First-principles data

1. bixbyite In2O3, Ti_In–O_i complex, net charge 0, electron spin 1/2, host In site with 6 bonds to O averaging 2.19 Å, symmetry close to C1: r²SCAN on HSE06 geometries (remark: this charge is never the stable one) spin population summed over all In atoms -0.01 electrons, spin population summed over all O atoms 1.05 electrons, spin population summed over all Ti atoms -0.04 electrons